DFT results

Task: estimate the HSE06 on r2SCAN geometries result for an O atom (bonded to 2 In, 1 Ga and 1 Zn; 2.93 Å from the defect) at interstitial H (charge -1; as a hydroxyl; nearest metals Ga at 2.3 Å, Ga at 2.3 Å, Ga at 2.7 Å, In at 2.8 Å and In at 2.9 Å) in a-In–Ga–Zn–O with cation ratio In:Ga:Zn = 2:3:1 (remark: such values missed their lab check; a learned potential made the glass; metals trap two of the electrons, and in HSE06 such forms are almost never as stable as charge +1).
Answer: ¹⁷O quadrupole coupling constant (C_Q) 2.72 MHz

Q: What does r2SCAN meta-GGA give for substitutional Rh on the Hf site (Rh_Hf) in tetragonal HfO2 (remark: this charge state isn't settled)?
A: The net atomic charge of Rh from Bader analysis, defect charge state +7 is 2.04 e, the net atomic charge of Rh from Bader analysis, defect charge state +6 is 2.02 e and the net atomic charge of Rh from Bader analysis, defect charge state +2 is 1.73 e.

Q: What does PBEsol on rescaled r2SCAN geometries give for Ar_i diffusion in Ta2N (P-31m) (remark: not checked against measurements; the lowest interstitial has a host atom off its site, which may take a high barrier to reach; in the undisturbed crystal it would dissolve less, bind to vacancies more strongly and perhaps move faster; the small cell strains the saddle, raising its energy)?
A: The migration energy E_m within the (001) plane excluding ZPE is 0.67 eV and the diffusion barrier in the (001) plane with r2SCAN zero-point correction is 0.66 eV.

Q: What does r2SCAN+rVV10 give for polar orthorhombic (Pca21) HfO2 with V on 12.5% of the cation sites and N on 6.25% of the anion sites (stress-free, one quasi-random Hf28V4O60N4 cell, single domain, axis 1 the long one and 3 along the polarization as counted from fluorite) (remark: not checked against measurements)?
A: The stiffness tensor element c44 is 83 GPa, the stiffness tensor element c55 is 49 GPa and the stiffness tensor element c66 is 96 GPa.

Q: What does r2SCAN meta-GGA give for an In atom (bonded to 6 O; 3.80 Å from the defect) at an O vacancy (charge 0; the missing O was bonded to 2 In and 2 Zn; nearest metals In at 1.7 Å, In at 2.0 Å, Zn at 2.1 Å, Zn at 2.5 Å and In at 3.6 Å) in amorphous indium-zinc oxide (1:1 In:Zn) (remark: such values missed their lab check, which had only other elements; a learned potential made the glass)?
A: The ¹¹⁵In quadrupolar coupling constant C_Q is -190 MHz and the asymmetry parameter of the nuclear quadrupole interaction is 0.77.

Q: What does r2SCAN on HSE06 geometries give for a defect pair of substitutional Cd on the Ga site and substitutional Sn on the Ga site (Cd_Ga–Sn_Ga) in α-GaN (charge +1, spin 1/2, about Cs symmetry, nucleus: N with 3 Ga at 1.90 to 1.92 Å and 1 Cd at 2.13 Å, 3.57 Å from the atom with the most spin, mean of 2 alike)?
A: The ¹⁴N nuclear quadrupole coupling constant is 0.73 MHz and the Voronoi spin population of the atom is 0.059 electrons.

Task: estimate the rev-vdW-DF2 result for an ordered monolayer of the amine C4H11N (R-NH2 → RNH2*, R = butyl) on clean ruthenium (10-10) surface (3.49 molecules per nm², 2 per cell) (remark: this kind of calculation missed its lab check; such tilts were far too large).
Answer: average angle between the molecular tails and the surface normal 51 degrees

Task: estimate the DFT (PBEsol) result for Ru substituting for Ti at an ⟨a⟩-type edge dislocation on the prismatic plane in Ti (P63/mmc) (Burgers vector 1/3⟨11-20⟩, line along [0001], glide plane (1-100), one defect per 9.2 Å of line).
Answer: nearest-neighbor distance of Ru at the dislocation core 2.44 Å, Löwdin charge on Ru at the dislocation core -0.11 e, distance r from the core center, most stable site 4.0 Å and excess Voronoi cell volume at its preferred segregation site in the solute-free core -2.1 %

Task: estimate the rev-vdW-DF2 result for the reaction SiHCl3* → SiCl3* + H* on Co/Si-terminated CoSi(100) precovered with 2.6 acac per nm² (1.56 nm² cell, acac: acetylacetonate) (remark: a lower path may have been missed; DFT didn't follow the whole path).
Answer: silicon-hydrogen distance in the activated complex (bond being broken) 1.57 Å, magnitude of the TS imaginary frequency with the slab atoms held fixed 101 1/cm, net Bader charge of the adsorbate at the transition state -0.15 e and ZPE(TS) − ZPE(reactant state) -0.07 eV

Q: What does r2SCAN+rVV10 give for the reaction 1/2 S2(g) → S(surface) on clean Ag(111) surface after uptake of 13.9 S atoms/nm² (0.86 nm² cell) (remark: this method missed its lab check; a rebuilt layer, which a real surface needn't reach)?
A: The cumulative average reaction energy up to this coverage, starting from zero is -1.10 eV and the mean ΔE_rxn from 10.4 nm⁻² up to this coverage is -0.74 eV.

Q: What does RPBE//rev-vdW-DF2 give for the reaction AlH3(N(CH3)3)* → AlH3* + N(CH3)3* on Ir(111) precovered with 1.9 hfac per nm² (1.61 nm² cell, hfac: hexafluoroacetylacetonate) (remark: the barrier may be too high, as the path starts above the reactants' lowest state; only an estimate, as no saddle converged; further bonds break past the saddle)?
A: The transition-state energy referenced to the vapor-phase reactant is -0.63 eV.

Q: What does HSE06 hybrid DFT give for a defect pair of substitutional B on the Si site and an O antisite on the N site (B_Si–O_N) in Si2N2O (Cmc21) (charge -1, spin 1/2, about C1 symmetry, nucleus: N with 1 B at 1.54 Å and 2 Si at 1.69 to 1.71 Å, 1.54 Å from the atom with the most spin) (remark: this charge is never the stable one)?
A: The p-projected spin magnetization within the atom's PAW sphere is 0.020 electrons.

Q: What does r2SCAN ΔSCF give for a Zn atom (neighbours O at 1.99, 2.03, 2.03 and 2.06 Å; nearest metal Zn at 2.78 Å; 2.34 Å from the defect) at interstitial H (charge +1; as a hydroxyl; nearest metals Zn at 2.3 Å, Zn at 2.4 Å, Zn at 2.5 Å, Zn at 2.8 Å and In at 3.3 Å) in amorphous indium-zinc oxide (1:3 In:Zn) (remark: not checked against measurements; a learned potential made the glass; includes a lasting rearrangement of the glass; without the cell's charged background, about 0.2 eV higher per unit of positive charge)?
A: The Zn 2p binding energy relative to the average for zinc in the defect-free film is 0.29 eV.

Task: estimate the r2SCAN with half a core hole result for an O atom (neighbours Zn at 1.87 Å (which has 3 O), Zn at 1.99 Å (4 O), Zn at 2.00 Å (4 O), Zn at 2.03 Å (4 O); 2.8 Å from the defect) at an O vacancy (charge +2; the missing O was bonded to 1 In and 3 Zn; nearest metals Zn at 1.6 Å, Zn at 2.2 Å, Zn at 2.2 Å, In at 3.2 Å and In at 3.3 Å) in amorphous indium-zinc oxide (1:2 In:Zn) (1 eV broadening, energy scale calibrated to ZnO's measured peak) (remark: not checked against measurements; a learned potential made the glass; includes a lasting rearrangement of the glass).
Answer: σ_peak (O K-edge absorption, 1st of 3 peaks) 1.04 Mb, O K-edge XAS peak cross-section (peak 2 of 3) 1.16 Mb and oxygen K-edge X-ray absorption cross section at peak 3 of 3 0.51 Mb

Q: What does r2SCAN+rVV10//rev-vdW-DF2 give for the reaction TiCpCl3* → TiCpCl2* + Cl* on Al-terminated γ-TiAl(110) precovered with 5.8 C2H5 per nm² (1.37 nm² cell) (remark: the same calculation in rev-vdW-DF2 missed its lab check on clean surfaces' barriers; the surface itself rearranges; the energy of spin polarization is rev-vdW-DF2's; the layer rearranges into a higher form than its reference, and a lower one may exist; may include a further rebuilding of the surface; a lower path, on which other bonds change too, may exist; the slab's lower magnetic state isn't used)?
A: The reaction barrier measured from the adsorbed reactant is 1.85 eV and the transition-state energy referenced to the vapor-phase reactant is 1.25 eV.

Task: estimate the DFT-LDA result for tetragonal (P42/nmc) Hf0.5Zr0.5O2 with Ba on 6.25% of the cation sites and Nb on 12.5% of the cation sites (stress-free, one quasi-random Hf13Zr13Nb4Ba2O64 cell) (remark: not checked against measurements; the tetragonal cell is distorted, and is tetragonal only on average; the cell is held, and may deform if free).
Answer: ⟨ε_∞⟩ 5.42

Q: What does HSE06-D3(BJ)//r2SCAN+rVV10 give for the reaction I* + H* → HI(g) (recombinative desorption) at two top atoms that face each other across a trough (Ge-I and Ge-H) on hydrogen-passivated silicon (110) surface outside the reaction site (1.25 nm² cell) (remark: not checked against measurements)?
A: The ΔE to the non-interacting products (reaction energy) is 2.83 eV.

Q: What does rev-vdW-DF2 give for CHCHCCO* on Rh(100) (remark: this method missed its lab check)?
A: The reaction energy to form it from the gases CH4, H2O and H2 is 4.13 eV.

Q: What does HSE06 ΔSCF on r2SCAN geometries give for Ag on Cd's site next to In on Cd's site in zinc-blende CdTe (F-43m) (charge 0, atom: Te with 1 In at 2.80 Å, 1 Ag at 2.82 Å and 2 Cd at 2.85 to 2.86 Å, 2.8 Å from the defect) (remark: such values missed their lab check, which had only other elements)?
A: The Te 3d core-level shift (CLS) referenced to the ideal bulk crystal is 0.13 eV.

Q: What does RPBE//rev-vdW-DF2 give for adsorbed cyclo[C(CH3)(NCH3)N(CH3)Si] on Ni–Si-terminated NiSi(010) (lattice setting b < a < c) (remark: the same calculation in rev-vdW-DF2 missed its lab check; a bond is so stretched that an adsorbate may be little more than its pieces; some starts fell apart, so it may be short-lived)?
A: The reaction energy of formation from gaseous CH4, NH3, SiH4 and H2 is 5.24 eV.

Task: estimate the r2SCAN meta-GGA result for an In atom (bonded to 5 O; 3.87 Å from the defect) at an O vacancy holding one H (charge +1; as H on metal; the missing O was bonded to 3 In; nearest metals In at 2.0 Å, In at 2.3 Å, In at 2.3 Å, Zn at 3.0 Å and In at 3.4 Å) in amorphous In-Zn oxide (In:Zn = 5:1) (remark: not checked against measurements; a learned potential made the glass; without the cell's charged background, about 0.2 eV higher per unit of positive charge; with the core hole its sign may differ).
Answer: initial-state In 1s core-level shift (CLS) from the mean In binding energy in the defect-free film -0.12 eV and initial-state indium 1s core-electron binding energy minus that of the same atom without the defect 0.19 eV

Task: estimate the r2SCAN meta-GGA result for the recoil ejection of O from the surface of bare bixbyite Y2O3(111) (kick along the outward normal to the O atom, which has 4 O-Y bonds to the surface and lies 1.36 Å below the highest atom, 1.94 nm² cell at 0 K).
Answer: ⟨d(O-Y)⟩ to the surface before the kick 2.34 Å, atoms-in-molecules (AIM) charge on the kicked O before the impulse -1.49 e and mean partial charge from Bader analysis on the yttrium attached to it before momentum transfer 2.17 e

Q: What does r2SCAN+rVV10//rev-vdW-DF2 give for a TaBr5 adsorbate on Si-terminated TaSi2(10-12) bearing 6.5 Br atoms nm⁻² (1.53 nm² cell) (remark: the same calculation in rev-vdW-DF2 missed its lab check on clean surfaces)?
A: The adsorption energy, with more negative values meaning stronger binding is -0.55 eV.

Q: What does PBE0-D3(BJ)/SMD//B3LYP-D4 give for the aqueous cleavage of the Si-N bond of the silicon-rich nitride cluster model Si(SiH3)2(NH2)-NHSiH3 by OH⁻ (3 further explicit waters, etchant at 1 mol/L, associative path) (remark: this method missed its lab check; in ωB97M-V/SMD it lies below a neighboring minimum, so is no barrier from that side)?
A: The Gibbs free energy of the fourth transition state (H transfer) relative to the separated reactants at 25 °C is 40.1 kJ mol⁻¹.

Q: What does HSE06 ΔSCF on r2SCAN geometries give for an In atom (with a share of the trapped electrons; neighbours O at 2.10, 2.18, 2.26, 2.26 and 2.33 Å; nearest metal In at 3.13 Å; 1.9 Å from the defect) at an O vacancy (charge 0; the missing O was bonded to 4 In; nearest metals In at 1.8 Å, In at 1.9 Å, In at 2.4 Å, In at 2.5 Å and Ga at 3.5 Å) in amorphous indium-gallium oxide (2:1 In:Ga) (remark: not checked against measurements; a learned potential made the glass)?
A: The In 3d binding energy relative to the average for indium in the defect-free film is -0.60 eV.

Task: estimate the HSE06 ΔSCF on HSE06+D3(BJ) geometries result for a Hf atom (bonded to 6 O at 1.94 to 2.55 Å; 1.9 Å from the defect's centre; 2.4 Å into the amorphous HfO2 from the interface) at an O vacancy (charge 0; 4.2 Å into the amorphous HfO2 from the interface) in a stack of single-layer WSe2 with an amorphous HfO2 overlayer (remark: atoms' shifts narrowly missed their lab check; one small model of the interface; the frozen core made Hf's shifts 21% too large in test molecules).
Answer: Hf 4f chemical shift relative to the same atom in the absence of the defect -0.54 eV

Task: estimate the DD-r2SCAN result for Ta at an interstitial site (Ta_i) in β-Si3N4 (P63/m) (net spin 0 μB at charge -1 and 1 μB at charge -2, in a metastable form at charge -1) (remark: one charge is never the lowest (negative U); a lower electronic state was found; the same atoms are lower as another defect).
Answer: total mass-weighted distortion ΔQ (-1/-2) 1.27 amu^½ Å and maximum ionic displacement between the -1 and -2 charge states 0.08 Å

Q: What does ωB97M-V//PBE0-D3(BJ) give for the gas-phase reaction TiCl3(OtBu) → TiCl3(OH) + Me2C=CH2 (remark: not checked against measurements)?
A: The ΔG_rxn at 500 K and 1 bar is -6 kJ mol⁻¹.

Q: What does HSE06 on r2SCAN geometries give for an O atom (bonded to 3 Ga at 1.82 to 1.93 Å) (the highest in coupling of 3 such) in Ga2O3 in the amorphous phase (defect-free, quenched sample 5) (remark: such values missed their lab check; a learned potential made the glass)?
A: The ¹⁷O quadrupole coupling constant (C_Q) is 6.37 MHz.

Q: What does r2SCAN meta-GGA give for Li_i diffusion in TaN (P-62m)?
A: The Bader atomic charge of lithium in the transition-state configuration is 0.76 e, the local magnetic moment on Li in the transition state is 0 μB, the relaxation volume at the saddle point is 8.0 Å^3, the shortest Li–N separation in the transition-state geometry is 1.76 Å and the shortest Li–Ta separation in the transition-state geometry is 2.04 Å.

Q: What does r2SCAN on r2SCAN+rVV10 geometries give for a C atom (bonded to H, O and 2 C; one of 4 alike) of intact adsorbed Zr(OiPr)4 on hydroxylated α-cristobalite SiO2(101) (single silanols, 4.9 OH/nm²) (coverage 0.61 per nm²) (remark: at best metastable, as a reacted form is lower)?
A: The initial-state Bader charge of C (no core hole) is 0.60 e, the Bader charge on C in the core-hole state, including the charge of the hole is -0.53 e, the increase in the adsorbate's Bader electron population with the core hole (an overestimate of the charge transfer) is 0.05 and the spread of the C 1s initial-state shifts across like atoms (highest minus lowest) is 0.15 eV.

Q: What does PBEsol on r2SCAN geometries give for La dissolved in WN (Pm-3m) (rich limits set by the pure elements or spontaneous vacancies, ignoring other compounds) (remark: not checked against measurements; a lower resting form isn't counted; this route is in doubt)?
A: The activation energy for interstitial diffusion at equilibrium under W-rich conditions, referenced to the most stable site is 5.69 eV and the activation energy for interstitial diffusion at equilibrium under N-rich conditions, referenced to the most stable site is 5.89 eV.